We ran r2SCAN+rVV10 on an M-phase (P21/c) HfO₂ (111) film with 5 layers of metal ions and vacuum on both sides (with 3 HCl taken up on each face per 49 Å² cell) (remark: not checked against measurements; sensitive to the arrangement of H; the k-mesh can miss a band edge) and found that its ionization energy (IE) on the side with the higher vacuum energy is 7.54 eV, its E_vac − E_VBM at the surface with the lower E_vac is 7.49 eV, its EA (higher-vacuum-level surface) is 3.51 eV, its electron affinity E_ea of the termination with the lower vacuum energy is 3.46 eV and its computed bandgap energy (counting any surface states) is 4.0 eV. We ran r2SCAN+rVV10 on an M-phase (P21/c) Hf₀.₅Zr₀.₅O₂ (110) film with 12 layers of metal ions and vacuum on both sides (Hf and Zr in alternate planes, bare) (remark: not checked against measurements; the k-mesh can miss a band edge) and found that its ionization energy (IE) on the side with the higher vacuum energy is 5.97 eV, its E_vac − E_VBM at the surface with the lower E_vac is 5.86 eV, its EA (higher-vacuum-level surface) is 1.91 eV, its electron affinity E_ea of the termination with the lower vacuum energy is 1.80 eV and its computed bandgap energy (counting any surface states) is 4.1 eV. We ran one-shot HSE06 on r2SCAN+rVV10 orbitals and geometries on an isolated slab with 8 metal-atom layers built from bulk ferroelectric Pca21 ZrO₂ in the (101) orientation (polar axis c, with 1 × (OH⁻ added on the positive face and H⁺ added on the negative face) per 37 Å² cell) (remark: not checked against measurements; sensitive to the arrangement of H; the k-mesh can miss a band edge) and found that its ionization potential E_vac − E_VBM at the positively polarized surface is 6.94 eV, its E_vac − E_VBM at the negative polar surface is 6.88 eV, its electron affinity E_vac − E_C on the side with positive bound polarization charge is 1.64 eV, its E_ea (negatively polarised face) is 1.59 eV and its computed bandgap energy (counting any surface states) is 5.3 eV.